DFT results

## (110)-oriented AuZnGe surface (F-43m), film thickness 6.4 Å
DFT-r2SCAN results
γ_surf: 0.85 J m⁻²

## (100)-oriented Pb4SnSSe4 surface (I4/m), film thickness 4.8 Å
DFT (LDA) results
remark: doubtful: it includes the strain energy of another functional's geometry
γ_surf: 0.59 J m⁻²

## (001)-oriented B19 VPt surface (Pmma), film thickness 14.2 Å
BEEF-vdW results
remark: doubtful: it includes the strain energy of another functional's geometry
γ_surf: 1.95 J m⁻²

## (110)-oriented MgPt2Al surface (P4/mmm), film thickness 4.1 Å
HSE12s+SOC results
remark: doubtful: it includes the strain energy of another functional's geometry
γ_surf: 1.64 J m⁻²